Calculated properties

LDA on r2SCAN+rVV10 geometries predicts that a free-standing (100) film of 6 cation layers cut from antipolar orthorhombic (Pbca) ZrO2 (indexed on a 10.1 × 5.3 × 5.1 Å cell, with 2 × (O replaced by 2 F) on each face per 27 Å² cell) (remark: not checked against measurements) has an E<sub>surf</sub> (mean of both faces, relative to the crystal and free HF and H2O at 0 K) of -1.07 J m⁻², a total energy referenced to the monoclinic (P21/c) bulk crystal and isolated HF and H<sub>2</sub>O at T = 0 K of -272.7 meV per cation, an E<sub>rel</sub> of the parent crystal (reference: bulk monoclinic P21/c) of 26.4 meV per cation, an E(products) − E(reactants) per O replaced by 2 F when the clean slab reacts with HF and liberates H<sub>2</sub>O of -2.525 eV and a vacuum-level difference ΔE<sub>vac</sub> between the two sides (absolute value) of 0.00 eV.
r2SCAN+rVV10 predicts that a vacuum-separated HfO<sub>2</sub> (110) slab containing 2 cation planes and constructed from the nonpolar orthorhombic structure (space group Pbcn) (indices defined for lattice constants 4.9, 5.7, 5.2 Å, nothing adsorbed) (remark: not checked against measurements) has an E<sub>surf</sub> (mean of both faces) of 1.73 J m⁻², a relative energy with the bulk monoclinic (P21/c) phase set to zero of 1175.5 meV per cation, an E<sub>rel</sub> of the parent crystal (reference: bulk monoclinic P21/c) of 120.4 meV per cation and a vacuum-level difference ΔE<sub>vac</sub> between the two sides (absolute value) of 0.00 eV.
LDA on r2SCAN+rVV10 geometries gives a t-Hf<sub>0.5</sub>Zr<sub>0.5</sub>O<sub>2</sub> (101) slab in vacuum (P42/nmc, 5 cation layers) (indexed on a 3.6 × 3.6 × 5.2 Å cell, Hf and Zr in alternate planes, in-plane lattice relaxed, with areas as cut, bare) (remark: not checked against measurements) an E<sub>surf</sub> (mean of both faces) of 1.19 J m⁻², a relative energy with the bulk monoclinic (P21/c) phase set to zero of 420.2 meV per cation, an E<sub>rel</sub> of the parent crystal (reference: bulk monoclinic P21/c) of 84.7 meV per cation and a vacuum-level difference ΔE<sub>vac</sub> between the two sides (absolute value) of 0.13 eV.